amorphous Hf2Si2O5N2, reaction Si-N + H2O → Si-OH + H-N of one molecule with one Si-N bond, at one 1.69 Å bond picked as typical, with the attacked Si bonded to 2 O and 2 N, and the leaving N to 3 Si at angles of 120° and 151° to the bond, with the molecule beside it, before it reacts; r²SCAN+rVV10 (remark: a learned potential made the glass; other bonds change too); Si(attacked)–N(leaving) distance: 1.69 angstrom; Si···O separation of the attacked centre and the guest molecule's O: 4.66 angstrom; interatomic distance between the reacting molecule's O and the migrating H: 1.01 angstrom; r(leaving N···transferred H): 3.49 angstrom
clean (100)-oriented TiN surface, MoF6 adsorbed on a full inhibitor layer of butylphosphonic acid (bound by BuPO3H2 → PC4H10O3* + ½ H2; 5.6 per nm²), less one molecule per cell,, 1.78 nm² cell; r²SCAN+rVV10 (remark: not checked against measurements; it binds more strongly between the inhibitors; the adsorbed precursor is ionized, so this holds only at about one per cell); molecular adsorption energy, E(surface + molecule) − E(surface) − E(molecule): -1.68 eV
the reaction CH3OH* → CH3O* + H* on Al-terminated Al3Ti(110); optB88-vdW//rev-vdW-DF2 (remark: the same calculation in rev-vdW-DF2 missed its lab check); forward barrier E_a,fwd, referenced to the adsorbed reactant: 0.53 eV; transition-state energy relative to the gas-phase reactant: -0.18 eV
Ru ad-cluster of 5 atoms on W(110), unreacted with the surface; r²SCAN+rVV10 (remark: this method missed its lab check); energy of the heaped or upright form less the flat-lying form: 2.70 eV
In-Ga-Zn oxide (amorphous, 1:3:2 metal atomic ratio), O atom (bonded to 1 In, 2 Ga and 1 Zn; 2.40 Å from the defect) at an O vacancy holding two H (charge +2; as one H on metal and a hydroxyl; the missing O was bonded to 2 In and 1 Ga; nearest metals Ga at 1.9 Å, In at 2.1 Å, In at 2.2 Å, Ga at 3.2 Å and Ga at 3.2 Å); r²SCAN (remark: such values missed their lab check; a learned potential made the glass); ¹⁷O C_Q: -3.43 MHz; EFG tensor asymmetry: 0.59
C2H4 adsorbed on the Al(CH3)-precovered (6.4 nm⁻²), Al/Ni-terminated NiAl(110) surface, 0.94 nm² cell; r²SCAN+rVV10//rev-vdW-DF2 (remark: the same calculation in rev-vdW-DF2 missed its lab check on clean surfaces); adsorption energy, with more negative values meaning stronger binding: -0.16 eV
PF2 adsorbed on the Si-terminated CoSi2(111) surface; r²SCAN+rVV10//rev-vdW-DF2 (remark: the same calculation in rev-vdW-DF2 missed its lab check); ΔE_f (vs. HF(g), PH3(g), H2(g)): -1.78 eV
substitutional F at the O site in a-InGaZnO with In:Ga:Zn = 2:1:2, at an O site originally bonded to Ga at 1.90 Å, Zn at 2.05 Å, Zn at 2.05 Å, Zn at 2.05 Å, Fermi level at the conduction band minimum, against ½F2 and ½O2; HSE06 (remark: a learned potential made the glass; not checked against measurements; one site in one model; in a larger cell the conduction band may take its electrons; includes a lasting rearrangement of the glass); defect formation energy, q = -1: 1.23 eV